Calculated properties

Calculations on Y on Pb's site in galena (PbS) [Fm-3m] (in the growth that favours it most, with chemical potentials relative to the elements of -4.07 eV for Y and 0 eV for Pb) with r2SCAN+rVV10 with HSE06 band edges + a hydrogenic model with r2SCAN's band mass (remark: not checked against measurements) yield a formation energy E_f of the defect with charge 0 for a Fermi level at the top of the valence band of 0.17 eV. With HSE06, we obtain for Pd incorporated on the Si sublattice in zircon-type HfO4Si (chemical potentials referenced to the elemental phases) (remark: a hybrid suits this metal reservoir poorly; not checked against measurements) a formation energy E_f of the defect with charge -3 for a Fermi level at the top of the valence band of 22.65 eV and a formation energy E_f of the defect with charge -4 for a Fermi level at the top of the valence band of 28.57 eV. Calculations on Co on Al's site in InAlP2 [P-4m2] (in the growth that favours it most, with chemical potentials relative to the elements of -0.38 eV for Co and -0.83 eV for Al) with r2SCAN with HSE06 band edges (remark: the defect may not keep this charge in a larger cell; not checked against measurements) yield a formation energy E_f of the defect with charge +3 for a Fermi level at the top of the valence band of 2.69 eV and a formation energy E_f of the defect with charge +2 for a Fermi level at the top of the valence band of 1.85 eV. Calculations on an interstitial Ru atom in cubic MgSe8Zn7 [F-43m, cubic] (ordered alloy, under the most favorable growth conditions for the defect, Δμ_Ru = 0 eV relative to the elemental phase) with r2SCAN with HSE06 band edges (remark: a lower state may be missing; an unsure finite-size correction; not checked against measurements) yield a formation energy E_f of the defect with charge +3 for a Fermi level at the top of the valence band of 1.46 eV. Calculations on Zr incorporated on the Ge sublattice in tetragonal GeSi3 [P-4m2, tetragonal] (ordered alloy, at the chemical-potential limit that minimizes the defect formation energy, μ_Zr = -1.99 eV and μ_Ge = 0 eV referenced to the elements) with r2SCAN with HSE06 band edges (remark: not checked against measurements) yield a formation energy E_f of the defect with charge -1 for a Fermi level at the top of the valence band of 5.48 eV. With r2SCAN+rVV10 with HSE06 band edges, we obtain for Br incorporated on the Se sublattice in B1 PbSe (best-case growth conditions for incorporation, μ_Br = -1.58 eV and μ_Se = -1.33 eV with the elemental standard states as zero) (remark: not checked against measurements) a formation energy E_f of the defect with charge +1 for a Fermi level at the top of the valence band of -0.46 eV and a formation energy ΔEf with the Fermi level at the center of the bandgap of -0.10 eV. With r2SCAN with HSE06 band edges, we obtain for Sn on Ga's site in GaAl3P4 [P-43m] (an ordered alloy, in the growth that favours it most, with chemical potentials relative to the elements of 0 eV for Sn and -0.94 eV for Ga) (remark: not checked against measurements) a formation energy E_f of the defect with charge +1 for a Fermi level at the top of the valence band of -1.09 eV, a formation energy E_f of the defect with charge -1 for a Fermi level at the top of the valence band of 3.77 eV and a formation energy ΔEf with the Fermi level at the center of the bandgap of 0.06 eV. Calculations on an interstitial Mn atom in HfO4Zr [P-1, triclinic] (ordered alloy, elemental reference states for all atomic chemical potentials) with HSE06 (remark: a lower state may be missing; a hybrid suits this metal reservoir poorly; not checked against measurements) yield a formation energy E_f of the defect with charge 0 for a Fermi level at the top of the valence band of 3.71 eV and a formation energy E_f of the defect with charge -1 for a Fermi level at the top of the valence band of 8.65 eV. With r2SCAN+rVV10 with HSE06 band edges, we obtain for an interstitial Cu atom in h-BN (best-case growth conditions for incorporation, μ_Cu = 0 eV with the elemental standard state as zero) (remark: a lower state may be missing; the defect may not keep this charge in a larger cell; an unsure finite-size correction; not checked against measurements) a formation energy E_f of the defect with charge +2 for a Fermi level at the top of the valence band of 1.27 eV. With r2SCAN with HSE06 band edges + a polaron self-interaction correction, we obtain for Er incorporated on the Al sublattice in rhombohedral AlLaO3 (growth conditions Δμ_Er = 0 eV and Δμ_Al = 0 eV, measured from the elemental solids or gases) (remark: the guest's 4f shell is frozen; not checked against measurements) a formation energy E_f of the defect with charge +1 for a Fermi level at the top of the valence band of 1.12 eV. Calculations on Cu incorporated on the Al sublattice in cubic AlGa3P4 [P-43m, cubic] (ordered alloy, at the chemical-potential limit that minimizes the defect formation energy, μ_Cu = -0.08 eV and μ_Al = -1.28 eV referenced to the elements) with r2SCAN with HSE06 band edges (remark: the defect may not keep this charge in a larger cell; not checked against measurements) yield a formation energy E_f of the defect with charge +2 for a Fermi level at the top of the valence band of 2.35 eV. Calculations on Pb incorporated on the Ga sublattice in zincblende GaP [F-43m, cubic] (best-case growth conditions for incorporation, μ_Pb = -0.04 eV and μ_Ga = -1 eV with the elemental standard states as zero) with r2SCAN with HSE06 band edges (remark: not checked against measurements) yield a formation energy E_f of the defect with charge +1 for a Fermi level at the top of the valence band of 0.21 eV and a formation energy E_f of the defect with charge -1 for a Fermi level at the top of the valence band of 3.73 eV.